Computed values

Compound; Symmetry; System; Method; Density of states within about 0.4 eV of the Fermi level [states/eV per atom]
CoNiSi₄; R-3m; point defect Ru_{Co}, 1 in every 4 substituted; revPBE; 0.260
W2Si3C5; R3m; -; optB86b-vdW; 0.281